Computed values

DFT (PBEsol) predicts that the CoNi(001) surface (Fd3̄m) (3.5 Å film) has a density of states within about 0.2 eV of the Fermi energy of 1.343 states/eV per atom, a spin polarisation in the vicinity of the Fermi level of -74.64 % and a maximum spin magnetic moment on a single atom of 1.877 μB.